formula; space group; system; functional; remark; result
Sc2O3 (scandia); R-3c; (0001) surface plane, slab thickness = 7.2 Å; r2SCAN; -; ionization potential 8.75 eV
YI (yttrium monoiodide); -; 2D sheet; r2SCAN; -; work function Φ 4.36 eV
fluorite-type nickel disilicide; -; (111) surface plane, slab thickness = 15.6 Å; r2SCAN; doubtful: it includes the strain energy of another functional's geometry; surface energy γ 1.11 J/m^2
cubic magnesium germanide; -; (111) surface plane, slab thickness = 14.7 Å; HSE06@PBE; -; ionization potential 3.47 eV